{"formula": "amorphous Ga-Zn oxide (Ga:Zn = 1:5)", "case": "O atom (neighbours Ga at 1.88 Å (which has 4 O), Zn at 1.94 Å (4 O), Zn at 2.05 Å (4 O), Zn at 2.27 Å (4 O); 2.79 Å from the defect) at an O vacancy (charge +2; the missing O was bonded to 4 Zn; nearest metals Zn at 2.1 Å, Zn at 2.6 Å, Zn at 2.7 Å, Zn at 2.8 Å and Zn at 3.4 Å), 1 eV broadening, energy scale calibrated to ZnO's measured peak", "xc": "LAK with a full core hole on r2SCAN geometries", "remark": "such values missed their lab check; a learned potential made the glass", "location of the 5th of 5 maxima in the O K-edge absorption cross-section [eV]": 545.8}
{"formula": "amorphous In-Ga-Zn oxide (In:Ga:Zn = 1:4:1)", "case": "O atom (neighbours Ga at 1.85 Å (which has 5 O), Ga at 1.86 Å (4 O), Zn at 2.05 Å (5 O), Ga at 2.07 Å (6 O)), defect-free, quenched sample 7, 1 eV broadening, energy scale calibrated to ZnO's measured peak", "xc": "r2SCAN with half a core hole", "remark": "such values missed their lab check; a learned potential made the glass", "location of the 5th of 5 maxima in the O K-edge absorption cross-section [eV]": 547.2}